Simulation summary

formula  space group  case  measured  functional  remark  result
Cd2Zn4S5Se  R3m, no. 160  -  -  Stillinger-Weber (force field)  -  shear modulus (Hill average) 35.17 GPa; Young's modulus (Hill average) 92.07 GPa; elastic constant C11 132.9 GPa; elastic constant C12 54.86 GPa; elastic constant C13 53.27 GPa; elastic constant C33 134.8 GPa
CoPtCu10 intermetallic  C2/m, no. 12  at 6 GPa  -  PBEsol+DMFT  -  largest lasting moment of a d shell in the paramagnet 1.363 μB; largest instantaneous moment of a d shell 1.714 μB; mass enhancement of the quasiparticles 3.337
Ni2PtAl3 intermetallic  Cmmm, no. 65  -  -  DFT-r2SCAN  without LO-TO splitting  highest zone-center phonon frequency 365 cm⁻¹
titanium tantalum carbide (Ti2Ta2C3)  C2/m, no. 12  -  -  DFT-r2SCAN  -  lowest optical phonon at the zone centre (negative if imaginary) 139.8 cm⁻¹
sodium yttrium bismuth telluride (Na2YBiTe4)  P2/m, no. 10  +2% biaxial strain in the (100) plane, other dimensions held  -  DFT-r2SCAN  -  lowest optical phonon at the zone centre (negative if imaginary) 38.58 cm⁻¹; mean electronic relative permittivity 8.465; long-wavelength refractive index (mean over directions) 2.909
B4 magnesium selenide  -  -  -  DFT (LDA)  -  energy relative to the zinc blende structure -5.32 meV/atom
magnesium zinc yttrium silicide (MgZnYSi2)  Pmmm, no. 47  -  -  DFT (LDA)  -  volume 17.8 Å³ per atom
thallium zirconium fluoride (Tl2ZrF6)  P-3m1, no. 164  -  -  HSE06+BSE  -  binding energy of the lowest direct exciton 0.810 eV; energy of the lowest bright exciton 5.418 eV; refractive index at 589 nm with excitons 1.921
Sn2Pb3Se2Te3  R3m, no. 160  -0.8% uniaxial strain along [1-100]  -  PBEsol0  -  computed band gap 0.82 eV
Y3Fe2Cd intermetallic  P4/mmm, no. 123  -  -  DFT-PBEsol  without LO-TO splitting  highest zone-center phonon frequency 182 cm⁻¹
indium vanadate-III  -  +1.5% shear strain between [010] and [001]  -  DFT-PBEsol  -  energy relative to the unstrained cell 0.423 meV/atom; shear stress 0.667 GPa
manganese zinc carbide (Mn3ZnC)  Pm-3m, no. 221  -  saturation moment per atom = 0.6 μB (perovskite)  r2SCAN+SOC  -  net magnetic moment 1.96 μB per atom